Computed values

DFT (r2SCAN) predicts that grain-boundary diffusion of Ta along the (10-11)[1-210] symmetric tilt boundary of hcp Ru (remark: this method missed its lab check) has a migration energy of the substitutional tantalum–ruthenium vacancy complex along [1-210] of 1.94 eV and a migration energy of the substitutional tantalum–ruthenium vacancy complex along [10-1-2] of 2.63 eV.